compound	space group	case	theory	remark	result
monoclinic GeSSe	#7	-	LDA	doubtful: it includes the strain energy of another functional's geometry	total energy with respect to the I212121-ordered phase 1.032 meV per atom
orthorhombic GaSBr	#59	-	rev-vdW-DF2	doubtful	direction-averaged hole mass m$_{h}$ (harmonic mean) 0.686 m_e
orthorhombic Sn$_{3}$CdO$_{4}$	#25	-	r2SCAN+rVV10	doubtful	N(E) within ~0.2 eV of E$_{F}$ 0.062 states/eV per atom
B5N2As3	Imm2	at 8 GPa	GFN1-xTB (tight binding)	-	computed minimum direct energy gap 1.474 eV
LiBi6Se8	R-3	-	PBEsol	-	N(E) within ~0.4 eV of E$_{F}$ 0.413 states/eV per atom
trigonal ZrSiC$_{2}$	#156	-	PET-OMat-S+D3(BJ) (machine-learned potential)	-	formation enthalpy -0.06 eV/atom
orthorhombic Zr$_{2}$SrPbO$_{6}$	#38	-	r2SCAN	doubtful: it includes the strain energy of another functional's geometry	formation enthalpy -3.14 eV/atom
Cs3K3CoO4	P63mc	-	r2SCAN	-	largest local spin magnetic moment μ$_{spin}$ 2.540 μB
MnFePt6	P4/mmm	-	PET-OMat-S (machine-learned potential)	-	lowest ω$_{opt}$(Γ) (< 0 if imaginary) 63.86 cm-1
GeSb2Te4	-	sheet	RPBE	-	ionization potential (IP) 4.68 eV
orthorhombic GaBPSb	#25	-	WC	-	N(E) within ~0.2 eV of E$_{F}$ 0.306 states/eV per atom; mean carrier speed at the Fermi energy 8.019 10⁵ m/s
hexagonal WTiN$_{2}$	#187	-	BLYP+SOC	doubtful: it includes the strain energy of another functional's geometry	formation enthalpy -0.90 eV/atom
GeSe	-	nanosheet	PBE	-	CBM depth below vacuum 3.67 eV
zinc-blende GaN	#216	(001) plane strained biaxially by +3%	PBE	-	lowest ω$_{opt}$(Γ) (< 0 if imaginary) 481.7 cm-1
MoNbS$_{4}$	-	nanosheet	PBEsol	-	unit-cell edge length a 3.233 angstrom; unit-cell parameter b 5.609 angstrom; mean nearest-neighbor separation 2.409 angstrom; vertical distance between the top and bottom atoms 3.113 angstrom
hexagonal perovskite MgCsCl$_{3}$	-	+0.75% uniaxial strain parallel to [0001]	LDA	-	direction-averaged hole mass m$_{h}$ (harmonic mean) 1.528 m_e; strain energy 0.258 meV per atom; uniaxial stress (+ tensile, − compressive) 0.432 GPa
MnVAs2	P-3m1	-	AM05	-	computed band gap 0.00 eV
rhombohedral YGaLa$_{2}$O$_{6}$	#148	-	MACE-MPA-0 (machine-learned potential)	-	K$_{0}$ 123 GPa
trigonal ordered MoS$_{1.5}$Se$_{0.5}$	#156	-	GFN1-xTB (tight binding)	doubtful: it relaxed to a cell whose proportions differ from the given one's by over 8%	shear modulus (VRH average) 23.56 GPa; Young's modulus (Voigt–Reuss–Hill average) 61.15 GPa; elastic constant C$_{11}$ 141.8 GPa; elastic constant C$_{12}$ 38.80 GPa; elastic constant C$_{13}$ 10.55 GPa
monoclinic ordered Sn$_{0.25}$Ge$_{0.75}$O$_{2}$	#12	lattice parameters set to SnSi$_{3}$O$_{8}$ values	PBE0@PBE	-	computed band gap 6.27 eV
orthorhombic Sn$_{8}$AuPd	#21	-	SevenNet-0 (machine-learned potential)	without LO-TO splitting	highest-frequency Γ mode without LO–TO splitting 125 cm-1
orthorhombic ordered W$_{0.5}$Mo$_{0.5}$	#65	(010) plane strained biaxially by +1%	r2SCAN	-	N(E) within ~0.2 eV of E$_{F}$ 0.485 states/eV per atom; mean carrier speed at the Fermi energy 8.074 10⁵ m/s; strain energy 4.591 meV per atom; direction-averaged in-plane stress σ$_{ip}$ (positive for tension) 4.663 GPa
cubic Zn$_{3}$Eu	#225	-	PBEsol	doubtful	N(E) within ~0.2 eV of E$_{F}$ 0.788 states/eV per atom; spin polarization near the Fermi level 63.58 %
orthorhombic TiOCl	#59	(001) biaxial strain, ε$_{∥}$ = +3%, ε$_{⊥}$ = 0	r2SCAN	-	N(E) within ~0.2 eV of E$_{F}$ 0.542 states/eV per atom
trigonal HgZn$_{2}$SeTe$_{2}$	#156	-	Stillinger-Weber (force field)	-	volume per atom 27.9 Å3/atom
tetragonal HfTi$_{2}$BaO$_{6}$	#123	-	MACE-MPA-0 (machine-learned potential)	-	volume per atom 12.2 Å3/atom
Sn2AsBr	Amm2	-3% uniaxial strain along [100]	rev-vdW-DF2	-	unit-cell edge length a 4.128 angstrom; unit-cell parameter b 4.407 angstrom; c-axis length 12.07 angstrom; mass density 5.933 g cm⁻³; mean nearest-neighbor separation 2.842 angstrom; shortest center-to-vertex distance in the As coordination polyhedron 2.649 angstrom
triclinic Ni$_{2}$K$_{14}$O$_{9}$	#1	-	PBE+U	-	largest local spin magnetic moment μ$_{spin}$ 1.790 μB
orthorhombic Ni$_{2}$CoMn	#47	(001) plane strained biaxially by -1.6%	MEAM (force field)	not the ground state	volume per atom 11.1 Å3/atom
RhCo	P-6m2	-1.2% biaxial strain in the (10-10) plane	vdW-DF	-	N(E) within ~0.2 eV of E$_{F}$ 1.129 states/eV per atom; mean carrier speed at the Fermi energy 3.549 10⁵ m/s; spin polarization near the Fermi level -27.57 %; largest local spin magnetic moment μ$_{spin}$ 1.914 μB; strain energy 4.789 meV per atom; direction-averaged in-plane stress σ$_{ip}$ (positive for tension) -4.593 GPa
trigonal Ag$_{2}$LiH$_{6}$	#150	-	r2SCAN+D3(BJ)	-	N(E) within ~0.2 eV of E$_{F}$ 0.112 states/eV per atom
tetragonal AlTlF$_{4}$	#123	-1.5% uniaxial strain parallel to [001]	PET-OMAD-S (machine-learned potential)	-	strain energy 0.836 meV per atom; uniaxial stress (+ tensile, − compressive) -1.248 GPa